DFT-r2SCAN predicts that an O atom (neighbours Zn at 2.03 Å (which has 4 O), In at 2.12 Å (6 O), Zn at 2.16 Å (5 O), In at 2.20 Å (5 O); H at 2.27 Å; 2.27 Å from the defect) at interstitial H (charge 0; as H on metal; nearest metals Zn at 1.8 Å, Zn at 1.9 Å, In at 2.1 Å, Zn at 2.1 Å and In at 3.2 Å) in amorphous oxide with a metal composition of In:Ga:Zn = 5:1:6 (remark: a learned potential made the glass; the structure isn't a minimum in HSE06; this form is never the stable one in HSE06) has an atomic s spin population ρ_s in the PAW sphere of 0.004 electrons and an on-site p spin magnetisation within the PAW radius of 0.109 electrons. DFT-r2SCAN gives H at an interstitial site in amorphous In-Ga-Zn oxide (In:Ga:Zn = 2:3:1 at. ratio) (mean over samples) (remark: a learned potential made the glass; the activation energy is too high, to judge by measurements) an activation energy for long-range migration out of the deepest trap site, charge +1 of 1.40 eV. rev-vdW-DF2 gives SiH3N(C(CH3)(NCH3))(CH3) adsorbed on Ni/Si-terminated NiSi(111) (remark: some starts fell apart, so it may be short-lived) a shortest N-Si distance (adsorbate N, surface Si) of 1.80 Å, a shortest C-Si distance (adsorbate C, surface Si) of 2.00 Å, a shortest Si-Ni distance (adsorbate Si, surface Ni) of 2.43 Å, a shortest adsorbate-surface Si-Si bond length of 2.81 Å, a shortest H-Ni distance (adsorbate H, surface Ni) of 1.61 Å and a maximum C–N bond distance in the adsorbate of 1.56 Å. rev-vdW-DF2 predicts that SiClOH(a) → OH(a) + SiCl(a) at the Si-terminated WSi₂(112) surface, tetragonal polymorph (remark: not checked against measurements) has a ΔE_rxn (species adsorbed separately) of -0.18 eV.